Computed values

rhombohedral MoBaO3 in R-3m, neutral O vacancy (site 2 of 2), 30-atom cell, from the pure elements | r2SCAN meta-GGA (remark: doubtful) | formation energy 4.47 eV
rhombohedral Ni2FeRhO6 in R3, neutral Fe-on-Rh antisite defect, 40-atom cell, from the pure elements | GGA-PBEsol (remark: doubtful) | formation energy -1.25 eV
tetragonal Ru4Sc3Si in P4/mmm, neutral Sc vacancy (14-fold site), 32-atom cell, from the pure elements | AM05 (remark: doubtful: it includes the strain energy of another functional's geometry) | formation energy 4.91 eV
rhombohedral In8P7Sb in R3m, neutral In vacancy (site 7 of 8), 48-atom cell, from the pure elements | PBEsol+D3 (remark: doubtful: it includes the strain energy of another functional's geometry) | formation energy 1.30 eV
tetragonal CoCeSi in P4/nmm, neutral Ce-on-Co antisite defect, 24-atom cell, from the pure elements | PET-OMat-S (machine-learned potential) | formation energy 2.94 eV
monoclinic CdCuCsSe2 in C2/m, neutral Cd vacancy, 30-atom cell, from the pure elements | r2SCAN meta-GGA | formation energy 2.10 eV
tetragonal Al2GaCr in I4/mmm, neutral Cr-on-Ga antisite defect, 32-atom cell, from the pure elements | GGA-PBEsol | formation energy 0.99 eV
AlBiO4 in Cmmm, neutral Al-on-Bi antisite, 24-atom cell, from the pure elements | HSE06 hybrid DFT (remark: doubtful: it includes the strain energy of another functional's geometry) | formation energy -2.89 eV
trigonal Ti5WC4Si2 in P3m1, neutral Ti vacancy (site 5 of 5), 48-atom cell, from the pure elements | r²SCAN+SOC (remark: doubtful: it includes the strain energy of another functional's geometry) | formation energy 6.45 eV
trigonal Zn2HgSTe2 in P3m1, neutral S-on-Te antisite defect (next to 3 Hg and 1 Zn), 24-atom cell, from the pure elements | r2SCAN meta-GGA | formation energy -0.53 eV
orthorhombic CoHfP in Pnma, neutral P vacancy, 24-atom cell, from the pure elements | GGA-PBEsol (remark: doubtful: it includes the strain energy of another functional's geometry) | formation energy 4.76 eV
orthorhombic Ti2Mg2CaO7 in Imm2, neutral Ti self-interstitial, 24-atom cell, from the pure elements | SevenNet-0 (machine-learned potential) | formation energy 1.18 eV
monoclinic Hg3Cd4Se3Te4 in Cm, neutral Se vacancy (site 2 of 3), 42-atom cell, from the pure elements | r2SCAN meta-GGA | formation energy 2.08 eV
Al4NP2As in Pmm2, neutral N vacancy, 32-atom cell, from the pure elements | PET-OMat-S (machine-learned potential) | formation energy 2.85 eV
MgY2AlN in P4/mmm, neutral Y vacancy, 30-atom cell, from the pure elements | GGA-PBEsol | formation energy 3.82 eV
orthorhombic Au4Mg4Ba3 in Immm, neutral B interstitial, 33-atom cell, from the pure elements | HSE06 hybrid DFT (remark: doubtful: it includes the strain energy of another functional's geometry) | formation energy 2.12 eV
hexagonal NiCa6As2 in P-62m, neutral As vacancy, 27-atom cell, from the pure elements | r2SCAN meta-GGA | formation energy 3.72 eV
monoclinic Sn2Si6C7Ge in Cm, neutral Si vacancy (site 3 of 6), 32-atom cell, from the pure elements | r²SCAN+SOC (remark: doubtful: it includes the strain energy of another functional's geometry) | formation energy 4.43 eV
tetragonal Cd4S3Se in P-4m2, neutral Cd vacancy (next to 2 S and 2 Se), 32-atom cell, from the pure elements | r2SCAN meta-GGA | formation energy 4.21 eV
trigonal ZrHf5C3N3 in P3m1, neutral N vacancy (site 1 of 3), 36-atom cell, from the pure elements | GGA-PBEsol | formation energy 3.21 eV
monoclinic Pb2CaSrTe4 in P2/m, neutral Pb self-interstitial, 32-atom cell, from the pure elements | AM05 (remark: doubtful: it includes the strain energy of another functional's geometry) | formation energy 1.98 eV
cubic HfAg3NaS4 in P-43m, neutral Na vacancy, 36-atom cell, from the pure elements | DFT-LDA (remark: doubtful: it includes the strain energy of another functional's geometry) | formation energy 2.89 eV
tetragonal Ga4Au3PdY2 in P-4m2, neutral Au vacancy (5-fold site), 30-atom cell, from the pure elements | optB88-vdW (remark: doubtful: it includes the strain energy of another functional's geometry) | formation energy 0.81 eV
hexagonal Cu5Mg in P6/mmm, neutral Cu vacancy (8-fold site), 36-atom cell, Cu-rich | GGA-PBEsol | formation energy 1.03 eV
monoclinic Ga2NAs in Pm, neutral As-on-N antisite defect (site 2 of 3), 24-atom cell, from the pure elements | DFT-LDA (remark: doubtful: it includes the strain energy of another functional's geometry) | formation energy 0.01 eV
trigonal Pt3TeSSe4 in P3m1, neutral Te-on-Se antisite defect (site 4 of 4), 36-atom cell, from the pure elements | PET-OMAD-S (machine-learned potential) (remark: doubtful: it includes the strain energy of another functional's geometry) | formation energy 0.06 eV
cubic W3Ge in Pm-3n, neutral Ge vacancy, 32-atom cell, W-rich | GGA-PBEsol | formation energy 2.47 eV
trigonal GaCuLa in P31m, neutral Cu vacancy (next to 3 Ga and 6 La), 27-atom cell, from the pure elements | N12 (remark: doubtful: it includes the strain energy of another functional's geometry) | formation energy 0.28 eV
orthorhombic TiHf3Ba4O12 in Amm2, neutral Hf-on-Ba antisite defect (site 1 of 2), 40-atom cell, from the pure elements | GGA-PBEsol | formation energy 3.52 eV
tetragonal Al2FeB2 in P4/mbm, neutral B-on-Fe antisite defect, 40-atom cell, from the pure elements | vdW-DF2 (remark: doubtful: it includes the strain energy of another functional's geometry) | formation energy 3.12 eV
orthorhombic Zn6SSe5 in Pmm2, neutral Se vacancy (site 3 of 3), 24-atom cell, from the pure elements | GGA-PBEsol | formation energy 3.57 eV
monoclinic Ga4N2PAs in Pm, neutral P vacancy, 32-atom cell, from the pure elements | BEEF-vdW (remark: doubtful: it includes the strain energy of another functional's geometry) | formation energy 0.26 eV